BaAl(BO3)F2 in P-62c, N on O's site, in the growth that favours it most by r2SCAN with HSE06 band edges -> formation energy in the +2 charge state with the Fermi level at the valence band maximum -0.47 eV
AuSbO$_3$ in C2/m, monoclinic, Fe on the Sb site, at the chemical potentials of the host's decomposition phases by r2SCAN with HSE06 band edges (remark: The perfect crystal gains by a distortion that a defect or a carrier set off in another calculation, so it is probably unstable at 0 K, and these numbers are for the undistorted form) -> formation energy in the 0 charge state with the Fermi level at the valence band maximum 0.85 eV, formation energy in the -1 charge state with the Fermi level at the valence band maximum 1.08 eV, formation energy in the -2 charge state with the Fermi level at the valence band maximum 2.41 eV
rhombohedral barium titanate, Ni interstitial defect, under the most favorable growth conditions for the defect by r2SCAN with HSE06 band edges (remark: further charges may be stable) -> formation energy in the +4 charge state with the Fermi level at the valence band maximum -3.88 eV, formation energy in the +3 charge state with the Fermi level at the valence band maximum -3.28 eV, formation energy in the +2 charge state with the Fermi level at the valence band maximum -2.20 eV, formation energy in the +1 charge state with the Fermi level at the valence band maximum 0.65 eV
Pb2B2O5 in P1, Eu on Pb's site, site 1a at 0.66 0.47 0.66, in the growth that favours it most by r2SCAN with HSE06 band edges -> formation energy in the +1 charge state with the Fermi level at the valence band maximum -0.65 eV
B-type scandium oxide, S on the O site, lattice site 2a (0 0 0), growth environment most favourable for its incorporation by r2SCAN with HSE06 band edges (remark: further charges may be stable) -> formation energy in the +3 charge state with the Fermi level at the valence band maximum -1.34 eV, formation energy in the +1 charge state with the Fermi level at the valence band maximum 0.88 eV
carbon in Fd$\bar{3}$m, cubic, substitutional Ir, under the most favorable growth conditions for the defect by r2SCAN with HSE06 band edges -> formation energy in the +1 charge state with the Fermi level at the valence band maximum 8.25 eV, formation energy in the 0 charge state with the Fermi level at the valence band maximum 11.60 eV, formation energy in the -1 charge state with the Fermi level at the valence band maximum 16.04 eV, formation energy in the -2 charge state with the Fermi level at the valence band maximum 22.30 eV
Mg$_4$Sb$_2$O$_9$ in P$\bar{3}$c1, trigonal, Fe on the Mg site, 4d site at (1/3, 2/3, 0.31), at the chemical potential limit minimizing the defect formation energy by r2SCAN with HSE06 band edges -> formation energy in the +3 charge state with the Fermi level at the valence band maximum -4.22 eV
InSbO4 in P21/c, Sb on In's site, in the growth that favours it most by r2SCAN with HSE06 band edges (remark: further charges may be stable) -> formation energy in the 0 charge state with the Fermi level at the valence band maximum 0.64 eV